{"formula": "P4/nmm BaHfN2(001) on F-43m ZnSe(100)", "xc": "r²SCAN+rVV10 with HSE06 band edges", "VBM of the film relative to the substrate [eV]": 0.680, "CBM of the film relative to the substrate [eV]": 0.481}
{"formula": "AlInAs₂(100) [zincblende (110)]/MgF₂(110)", "xc": "r²SCAN+rVV10 with HSE06 band edges", "VBM of the film relative to the substrate [eV]": 6.23, "CBM of the film relative to the substrate [eV]": -2.01}
{"formula": "BaTe(100)/GaAs(100)", "xc": "r²SCAN+rVV10 with HSE06 band edges", "VBM of the film relative to the substrate [eV]": -0.917, "CBM of the film relative to the substrate [eV]": -0.180}
{"formula": "SiS₂(100)/Sr₃P₂O₈(0001)", "xc": "r²SCAN+rVV10 with HSE06 band edges", "VBM of the film relative to the substrate [eV]": -1.29, "CBM of the film relative to the substrate [eV]": -4.95}
{"formula": "SrS(100)/Ge(100)", "xc": "r²SCAN+rVV10 with HSE06 band edges", "VBM of the film relative to the substrate [eV]": -2.66, "CBM of the film relative to the substrate [eV]": 0.0850}
{"formula": "Pnma BeAl2O4(100) on P63mc BeO(10-10)", "xc": "r²SCAN+rVV10 with HSE06 band edges", "VBM of the film relative to the substrate [eV]": 1.23, "CBM of the film relative to the substrate [eV]": 0.0408}
{"formula": "CsCl(110)/MgAl₂O₄(110)", "xc": "r²SCAN+rVV10 with HSE06 band edges", "VBM of the film relative to the substrate [eV]": -0.0306, "CBM of the film relative to the substrate [eV]": -0.712}
{"formula": "Bi₂Se₃(0001)/ZrGeTe₄(010)", "xc": "r²SCAN+rVV10 with HSE06 band edges", "VBM of the film relative to the substrate [eV]": -0.908, "CBM of the film relative to the substrate [eV]": -1.32}
{"formula": "HoNiSb(110)/t-ZrO₂(100)", "xc": "r²SCAN+rVV10 with HSE06 band edges", "remark": "4f levels left out", "VBM of the film relative to the substrate [eV]": 4.07, "CBM of the film relative to the substrate [eV]": -1.21}
{"formula": "AlGaN₂(010) [wurtzite (10-10)]/Cu₂O(111)", "xc": "r²SCAN+rVV10 with HSE06 band edges", "VBM of the film relative to the substrate [eV]": -1.13, "CBM of the film relative to the substrate [eV]": 1.30}
{"formula": "Te(101̄0)/Nd₂O₂Se(0001)", "xc": "r²SCAN+rVV10 with HSE06 band edges", "remark": "4f levels left out", "VBM of the film relative to the substrate [eV]": 0.299, "CBM of the film relative to the substrate [eV]": -2.27}
{"formula": "hexagonal CdSe(112̄0)/GeAsSe(001)", "xc": "r²SCAN+rVV10 with HSE06 band edges", "VBM of the film relative to the substrate [eV]": -0.0266, "CBM of the film relative to the substrate [eV]": -0.847}